Calculated properties

1. ZrO2 (space group Pca2_1), Cl(i) defect: HSE06 (remark: the guest may have taken a host atom's site) distance from the Cl atom to its nearest neighbour, Zr (charge +1) 2.40 Å, distance from the Cl atom to its nearest neighbour, Zr (charge -1) 2.39 Å, distance from the Cl atom to its nearest neighbour, Zr (charge -2) 2.41 Å